DFT results

We ran transition-state theory on HSE06-D3(BJ)//r2SCAN+rVV10 on the reaction OMe* + SiMe3(NMe2) → NMe2* + SiMe3(OMe) (SiMe3(NMe2) = (dimethylamino)trimethylsilane) on low-cristobalite SiO2(101) carrying 4.9 surface-bound OCH3 species per nm² (1.63 nm² cell, gas at 10 Pa) (remark: r2SCAN+rVV10 missed its lab check on sticking probabilities; a lower, reacted state exists) and found that its Arrhenius activation energy for reaction from the adsorbed state (250 °C) is 1.95 eV, its log10 k_fwd (k_fwd in s⁻¹, adsorbed reactant) at 250 °C is -10.1, its log10(k_rev/s⁻¹) at 250 °C is -9.9 and its log10 of the reactive sticking probability at 250 °C is -24.0. When one Mo adatom on unsupported monolayer 1H-MoS2 with both S sites of one vertical column occupied by O is calculated with r2SCAN+rVV10 (remark: not checked against measurements; assumes that the spin changes freely), the cross-layer diffusion barrier from the global-minimum site is 3.75 eV. We ran ωB97X-D3(BJ) on the product complex for the gas-phase abstraction reaction TiBr4 + SiCl3 → TiBr3 + SiBrCl3 (doublet) and found that its entropy with respect to the infinitely separated reactants (298 K, 1 bar) is -150.4 J/(mol K), its overall charge on the first reactant's atoms by Hirshfeld (stockholder) partitioning is -0.22 e and its α minus β electron population on the first reactant's atoms is 0.99. When (1,5-cyclooctadiene)(ethylcyclopentadienyl)iridium adsorbed on bare Ir(111) (coverage 0.63 per nm², intact) is calculated with r2SCAN+rVV10 (remark: this method missed its lab check), the ΔE_ads (negative means binding) is -1.59 eV. When the band of the antisymmetric Si-C stretch of CH3 bonded to Si (mixed with the rock of CH3 bonded to Si; 2 modes per cell) at the reacting site after the step Si-H* + SiMe3(NMe2) → Si-SiMe3* + HNMe2 on 4H-SiC(0001), with one H on each top Si atom (1.0 nm² cell) is calculated with rev-vdW-DF2 (remark: the product may have lower forms), the harmonic band position averaged over modes with intensities as weights is 663 cm^-1. When the gas-phase ion-pair formation e⁻ + Zn(SiH3) → Zn⁺ + SiH3⁻ + e⁻ is calculated with ωB97M-V//ωB97X-D3(BJ) (remark: not checked against measurements), the thermochemical threshold at 0 K is 8.61 eV. When a lone Ru adatom on the In-alloyed Mo(110) surface, with In in 25% of top-layer sites is calculated with transition-state theory on RPBE with r2SCAN+rVV10's prefactor (remark: not checked against measurements; the added element's arrangement is assumed; the prefactor is assumed, and may be tenfold off), the adatom-surface atom exchange rate per path at 25 °C is 6.7e-17 s⁻¹, the adatom-surface atom exchange rate per path at 100 °C is 3.4e-11 s⁻¹, the adatom-surface atom exchange rate per path at 250 °C is 0.00011 s⁻¹ and the adatom-surface atom exchange rate per path at 400 °C is 0.45 s⁻¹. We ran DFT-r2SCAN on an O atom (bonded to 1 In and 2 Zn; to 1 In, 1 Ga and 2 Zn without the defect; 2.54 Å from the defect) at an O vacancy (charge 0; the missing O was bonded to 2 In, 1 Ga and 1 Zn; nearest metals Ga at 1.5 Å, Zn at 2.2 Å, In at 2.3 Å, In at 2.8 Å and Ga at 3.3 Å) in a-InGaZnO4 obtained at a quenching rate of 270 K ps⁻¹ (remark: not checked against measurements; a learned potential made the glass; with the core hole its sign may differ) and found that its initial-state oxygen 1s core-electron binding energy minus its mean value in the film without defects is -0.02 eV and its O 1s binding energy shift in the initial-state approximation, relative to the same atom without the defect is -0.59 eV. When polar orthorhombic (Pca21) HfO2 ((001) film at +3% biaxial strain, uniform polarization reversal through the tetragonal structure) is calculated with DFT (LDA) (remark: not checked against measurements; the tetragonal structure is no minimum here, so the path may pass by others), the spontaneous polarization P_s (half the switched charge along c) is 46.7 μC/cm2. We ran HSE06 on r2SCAN+rVV10 geometries on (Zn, Si) co-doped layered hexagonal GaN with 25% Zn and 25% Si on the cation sites, layers held flat (stress-free, one quasi-random Ga24Zn12Si12N48 cell) (remark: not checked against measurements) and found that its energy above the wurtzite phase is 496.0 meV per formula unit. We ran ωB97M-V//ωB97X-D3(BJ) on the gas-phase dissociative ionization e⁻ + GaCl3(PMe3) → GaCl2(PMe3) + Cl⁺ + 2 e⁻ (remark: not checked against measurements) and found that its thermochemical threshold at 0 K is 17.47 eV. We ran r2SCAN with semicore states on an In atom (bonded to 6 O at 2.11 to 2.46 Å) in amorphous InGaZnO_x (In/Ga/Zn molar ratio 2/1/3) (defect-free, quenched sample 1) (remark: such values missed their lab check, which had only other elements; a learned potential made the glass) and found that its C_Q(¹¹⁵In) is -147 MHz. We ran RPBE//r2SCAN+rVV10 on a full inhibitor layer of pyridine (bound by pyridine → C5H4N* + ½ H2) on W (110), bare (1.48 nm² cell, 4.7 molecules per nm²) (remark: r2SCAN+rVV10 missed its lab check on layers' densities and losses) and found that its average energy change of the reaction per molecule is -0.19 eV and its ΔE_rxn for re-adsorbing the most weakly bound molecule is 0.81 eV. We ran DFT-r2SCAN on a Zn atom (bonded to 4 O; 2.85 Å from the defect) at interstitial H (charge +1; as a hydroxyl; nearest metals Ga at 2.5 Å, Zn at 2.6 Å, In at 2.7 Å, Zn at 2.8 Å and In at 3.0 Å) in amorphous In-Ga-Zn oxide (In:Ga:Zn = 2:1:1) (remark: not checked against measurements; a learned potential made the glass; includes a lasting rearrangement of the glass; without the cell's charged background, about 0.2 eV higher per unit of positive charge; with the core hole its sign may differ) and found that its initial-state zinc 1s core-electron binding energy minus its mean value in the film without defects is -0.06 eV and its Zn 1s binding energy shift in the initial-state approximation, relative to the same atom without the defect is 0.06 eV. We ran PBE0-D3(BJ)//ωB97X-D3(BJ) on the gas-phase ion-pair formation e⁻ + AlH(AsH3) → Al(AsH3)⁺ + H⁻ + e⁻ (remark: not checked against measurements; the neutral has a lower form) and found that its thermochemical threshold at 0 K is 7.78 eV. We ran DFT-PBEsol on Sb_3 cluster on an h-BN monolayer (unreacted with the surface) (remark: the same calculation in r2SCAN+rVV10 missed its lab check) and found that its energy of the heaped or upright form less the flat-lying form is 0.06 eV. We ran ωB97M-V/SMD//B3LYP-D4 on HCl-mediated Zr–O bond scission in the ZrO2 model cluster Zr(OH)2F-OZr(OH)3 in water (3 further explicit waters, etchant at 1 mol/L, its parts already together, a path on which the metal first binds the new group) (remark: this method missed its lab check; includes the metal's uptake of water; the metal may hold too few waters; forms with a further bridge, which can be much lower, were left out) and found that its relative electronic energy of the pre-reactive complex (separated reactants set to zero) is -171.8 kJ mol⁻¹, its electronic energy of the first saddle point (Zr–Cl bond formation) measured from the separated reactants is -158.8 kJ mol⁻¹, its electronic energy of the uncleaved intermediate with a new non-water group attached to the metal, relative to the sum of the isolated reactant energies is -192.3 kJ mol⁻¹, its TS2 electronic energy (Zr-O bond breaks, vs. free reactants) is -137.5 kJ mol⁻¹ and its electronic energy of the post-reaction complex with respect to the separated reactants is -153.1 kJ mol⁻¹. We ran LDA + Kubo-Greenwood on PBEsol geometries on randomly placed Cl atoms on N sites in Mo2N (space group I41/amd) (6.2 per 100 lattice sites, or 19% of the N sites, atoms at rest, averaged over directions) (remark: not checked against measurements; the perfect host distorts too; even the perfect host changes shape in PBEsol, so it may not keep this structure; a cell changed shape, which a film might not allow; not fully relaxed) and found that its ρ_res is 114 micro-ohm cm and its ρ_res/c (c = defect concentration) is 18 μΩ cm per % of sites. We ran ωB97M-V//ωB97X-D3(BJ) on gaseous WHCl4 (name: tetrachlorohydridotungsten) and found that its energy of the optimised cation relative to the vertically ionised molecule is -0.25 eV and its anion energy change on optimisation from the neutral molecule's geometry is -0.63 eV. When CuLaSb2 (space group P4/nmm) (r2SCAN structure) is calculated with r2SCAN + spin-orbit coupling (remark: without dispersion, so weakly bound layers or chains may lie too far apart), the ⟨v_F⟩ is 9.43 ×10⁵ m/s. We ran PBE0-D3(BJ)/SMD//B3LYP-D4 with no outer waters on the aqueous conversion of [Ga(NH3)3(OH)(H2O)2]²⁺ (octahedral, singlet) to [Ga(NH3)3(OH)]²⁺ (tetrahedral, singlet) (balanced by liquid water) (remark: not checked against measurements) and found that its standard Gibbs energy change at 25 °C is -10.1 kJ mol⁻¹. We ran CCSD(T)//PBE0-D3(BJ) on the gas-phase reaction SiMe3(OEt) + HF → SiMe3F + EtOH (remark: not checked against measurements) and found that its 298 K reaction enthalpy is -42.1 kJ mol⁻¹. We ran rev-vdW-DF2//r2SCAN+rVV10 on Br-covered Cu(111) at a coverage of 9.1 Br atoms/nm², starting from the clean surface (0.66 nm² cell) (remark: a rebuilt layer, which a real surface needn't reach; r2SCAN+rVV10 missed its lab check on level shifts) and found that its work function is 6.42 eV and its work function change relative to the unmodified surface is 1.37 eV. We ran harmonic transition-state theory on optB88-vdW//rev-vdW-DF2 on SiH3Cl(ads) → SiH3(ads) + Cl(ads) on Si-terminated C54-phase TiSi2(111) (remark: the same calculation in rev-vdW-DF2 missed its lab check on barriers; a pose with a barely broken bond is lower) and found that its log10 of the forward rate constant in s⁻¹ at 200 °C is 7.3, its log10 of the forward rate constant in s⁻¹ at 300 °C is 7.9 and its log10 of the forward rate constant in s⁻¹ at 400 °C is 8.3.